1. Ni substituting for Co at the coincidence interface of Si-terminated CoSi2(111) with β-Si3N4(0001), one solute atom per 0.49 nm², matched at 4:1 surface cells, rotated by 0°, Si3N4 strained by -1.2% and -1.2%: GGA-PBEsol (remark: not checked against measurements; an idealized interface, with no sites tried inside the Si3N4; depends on the coverage, as the cell is narrow) segregation energy from a substitutional site in bulk CoSi2 (negative if bound) (most stable site) -0.15 eV
2. substitutional Sn on the Si site at the Si-terminated CoSi₂(111)/Ru(0001) coincidence interface, replacing silicon 1.0 Å away from the interface, one solute atom every 0.86 nm², ruthenium strained 2% and 2% to fit a 7:13 ratio of surface cells at 5.2° rotation: r²SCAN (remark: not checked against measurements; an idealized interface, with no sites tried inside the Ru) segregation energy from a substitutional site in bulk CoSi2 (negative if bound) 0.27 eV